Simulation summary

Formula, Symmetry, System, Theory, Result, lab value
Ti3O5, C2/m, -, r2SCAN meta-GGA, length of lattice vector a 9.741 Å; cell parameter along the b axis 3.831 Å; lattice constant c 9.324 Å; density ρ 4.269 g/cm3; average nearest-neighbor distance ⟨dNN⟩ 1.941 Å; β (conventional cell) 91.23 degrees, "a = 9.75, c = 9.44 Å (on the paper's own axes), density 4.24 g/cm³ (monoclinic, theoretical density)"
ScHf3Al12, P4mm, -3% uniaxial strain along [001], DFT (PBE), length of lattice vector a 4.034 Å; lattice constant c 16.67 Å; density ρ 5.535 g/cm3; average nearest-neighbor distance ⟨dNN⟩ 2.837 Å; minimum first-shell coordination distance d_min of Sc 2.824 Å; distance from scandium to the furthest atom in its first coordination sphere 2.971 Å, -
KLaTiNbO6, F-43m, at 2.5 GPa, DFT (PBEsol), length of lattice vector a 7.857 Å; density ρ 5.679 g/cm3; average nearest-neighbor distance ⟨dNN⟩ 2.120 Å; average distance from the Ti site to its 6 nearest neighbors 1.953 Å, -
ordered InTe0.5Se0.25S0.25, Cm, -1.5% isotropic strain within the (100) plane, DFT (PBE), length of lattice vector a 11.87 Å; cell parameter along the b axis 6.871 Å; lattice constant c 8.226 Å; density ρ 5.597 g/cm3; average nearest-neighbor distance ⟨dNN⟩ 2.802 Å; minimum first-shell coordination distance d_min of Se 2.656 Å, -
ordered InSe0.5S0.5, Pmn21, -1.6% isotropic strain within the (001) plane, r2SCAN meta-GGA, length of lattice vector a 3.986 Å; cell parameter along the b axis 4.733 Å; lattice constant c 10.90 Å; density ρ 5.502 g/cm3; average nearest-neighbor distance ⟨dNN⟩ 2.571 Å; minimum first-shell coordination distance d_min of Se 2.644 Å, -
Ti2PtNiSi2, Pmn21, -1.5% isotropic strain within the (010) plane, DFT (PBEsol), length of lattice vector a 3.645 Å; cell parameter along the b axis 6.277 Å; lattice constant c 7.066 Å; density ρ 8.334 g/cm3; average nearest-neighbor distance ⟨dNN⟩ 2.400 Å; minimum first-shell coordination distance d_min of Ni 2.312 Å, -
TiSi2C3, I-4m2, +1% isotropic strain within the (001) plane, DFT (PBE), length of lattice vector a 3.196 Å; lattice constant c 13.56 Å; density ρ 3.358 g/cm3; average nearest-neighbor distance ⟨dNN⟩ 1.934 Å; minimum first-shell coordination distance d_min of Ti 2.033 Å; distance from titanium to the furthest atom in its first coordination sphere 2.033 Å, -
YGe2SbTe5, P3m1, -, rev-vdW-DF2, length of lattice vector a 4.276 Å; lattice constant c 17.22 Å; density ρ 6.055 g/cm3; average nearest-neighbor distance ⟨dNN⟩ 2.979 Å, -
RuO4, P-43n, +1.2% isotropic strain within the (111) plane, r2SCAN+D3(BJ), length of lattice vector a 8.389 Å; density ρ 3.715 g/cm3; average nearest-neighbor distance ⟨dNN⟩ 1.689 Å; minimum first-shell coordination distance d_min of Ru 1.688 Å; distance from ruthenium to the furthest atom in its first coordination sphere 1.689 Å; out-of-plane strain ε⊥ for the (111) orientation -0.674 %, unstrained RuO4 (orthorhombic): density 3.29 g/cm³ (294 K)
In2GaTe2Se, P3m1, -4.5% isotropic strain within the (0001) plane, DFT (PBEsol), length of lattice vector a 4.029 Å; lattice constant c 10.73 Å; density ρ 6.977 g/cm3; average nearest-neighbor distance ⟨dNN⟩ 2.895 Å; minimum first-shell coordination distance d_min of In 2.859 Å; distance from indium to the furthest atom in its first coordination sphere 3.042 Å, -
ordered AlP0.5As0.25Sb0.25, Cm, [010] axis strained uniaxially by +3%, DFT (PBE), length of lattice vector a 13.44 Å; cell parameter along the b axis 4.180 Å; lattice constant c 6.958 Å; density ρ 3.171 g/cm3; average nearest-neighbor distance ⟨dNN⟩ 2.439 Å; minimum first-shell coordination distance d_min of Sb 2.618 Å, -
cubic ScN, -, -, DFT (PBEsol), length of lattice vector a 4.465 Å; density ρ 4.400 g/cm3; average nearest-neighbor distance ⟨dNN⟩ 2.232 Å; minimum first-shell coordination distance d_min of N 2.232 Å; distance from nitrogen to the furthest atom in its first coordination sphere 2.232 Å, "a = 4.51 Å (rock-salt), density 4.21 g/cm³ (cubic, theoretical (fully dense) density)"
MgScGe2, Amm2, +1.6% isotropic strain within the (001) plane, DFT (PBEsol), length of lattice vector a 3.806 Å; cell parameter along the b axis 4.105 Å; lattice constant c 9.904 Å; density ρ 4.603 g/cm3; average nearest-neighbor distance ⟨dNN⟩ 2.669 Å; minimum first-shell coordination distance d_min of Sc 2.762 Å, -
MoSeTe, P-3m1, -1.2% isotropic strain within the (0001) plane, PBE+D3(BJ), length of lattice vector a 3.345 Å; lattice constant c 13.29 Å; density ρ 7.797 g/cm3; average nearest-neighbor distance ⟨dNN⟩ 2.589 Å; minimum first-shell coordination distance d_min of Mo 2.532 Å; distance from molybdenum to the furthest atom in its first coordination sphere 2.703 Å, -
GeBiGa3Te7, P3m1, -0.75% biaxial strain in the (0001) plane, r2SCAN+rVV10, length of lattice vector a 4.068 Å; lattice constant c 23.79 Å; density ρ 6.740 g/cm3; average nearest-neighbor distance ⟨dNN⟩ 2.830 Å; minimum first-shell coordination distance d_min of Ga 2.708 Å; distance from gallium to the furthest atom in its first coordination sphere 3.047 Å, -
hcp Al, -, +0.5% isotropic strain within the (0001) plane, DFT (PBEsol), length of lattice vector a 2.841 Å; lattice constant c 4.710 Å; density ρ 2.721 g/cm3; average nearest-neighbor distance ⟨dNN⟩ 2.841 Å; minimum first-shell coordination distance d_min of Al 2.841 Å; distance from aluminum to the furthest atom in its first coordination sphere 2.870 Å, "unstrained Al (Fm-3m): density 2707 kg/m³ (293 K, 99.5% pure)"
CdSnO2, P21/m, at 6 GPa, PBE+D3(BJ), length of lattice vector a 4.990 Å; cell parameter along the b axis 3.361 Å; lattice constant c 7.593 Å; density ρ 6.933 g/cm3; average nearest-neighbor distance ⟨dNN⟩ 2.106 Å; minimum first-shell coordination distance d_min of Cd 2.223 Å, -
Sn3Ge4C, P3m1, -, DFT (PBE), length of lattice vector a 4.097 Å; lattice constant c 13.67 Å; density ρ 5.503 g/cm3; average nearest-neighbor distance ⟨dNN⟩ 2.415 Å; minimum first-shell coordination distance d_min of Ge 2.037 Å; distance from germanium to the furthest atom in its first coordination sphere 2.696 Å, -
Sr2TiSnO6, I4/m, -0.75% uniaxial strain along [001], DFT (PBEsol), length of lattice vector a 5.598 Å; lattice constant c 7.969 Å; density ρ 5.823 g/cm3; average nearest-neighbor distance ⟨dNN⟩ 2.087 Å; minimum first-shell coordination distance d_min of Ti 1.942 Å; distance from titanium to the furthest atom in its first coordination sphere 1.957 Å, -
Co3InFeO6, Cm, -, PBE+U, length of lattice vector a 5.803 Å; cell parameter along the b axis 3.348 Å; lattice constant c 14.03 Å; β (conventional cell) 97.90 degrees, -
ordered PbZr0.5Ti0.5O3, I4mm, -2% isotropic strain within the (001) plane, DFT (PBEsol), length of lattice vector a 5.548 Å; lattice constant c 8.655 Å; density ρ 8.098 g/cm3; average nearest-neighbor distance ⟨dNN⟩ 2.024 Å; minimum first-shell coordination distance d_min of Zr 1.915 Å; distance from zirconium to the furthest atom in its first coordination sphere 2.551 Å, -
Co3GeSnS2, R-3m, ferromagnetic, DFT (PBEsol), length of lattice vector a 5.115 Å; lattice constant c 12.97 Å; density ρ 7.325 g/cm3; average nearest-neighbor distance ⟨dNN⟩ 2.269 Å, -
Li3SbO4, I4/mmm, +1.6% biaxial strain in the (001) plane, DFT (PBEsol), length of lattice vector a 4.204 Å; lattice constant c 8.455 Å; density ρ 4.592 g/cm3; average nearest-neighbor distance ⟨dNN⟩ 2.032 Å; minimum first-shell coordination distance d_min of Sb 1.908 Å; distance from antimony to the furthest atom in its first coordination sphere 2.102 Å, -
defect chalcopyrite HgIn2Se4, -, -, DFT (PBE), length of lattice vector a 6.018 Å; lattice constant c 11.81 Å; density ρ 5.795 g/cm3; average nearest-neighbor distance ⟨dNN⟩ 2.653 Å; minimum first-shell coordination distance d_min of In 2.641 Å; distance from indium to the furthest atom in its first coordination sphere 2.644 Å, "a = 5.764, c = 11.8 Å (defect chalcopyrite, 298 K), density 6.3 g/cm³ (defect chalcopyrite)"